First-principles data

Compound	Space group	System	Functional	Computed bandgap energy [eV]
TaSnTiS$_6$	P3m1, trigonal	+0.5% uniaxial strain along [11-20]	N12	0.00
RuCu3Al5	I-4m2	+2.4% uniaxial strain along [100]	PBEsol+DMFT	0.00
PdPt$_7$	Fm$\bar{3}$m, cubic	at 12 GPa	HSE06	0.00
AlGa$_3$PAs$_3$	Pmm2, orthorhombic	on the lattice of Ga3AlPSb3	GW (G0W0 from HSE06)	0.70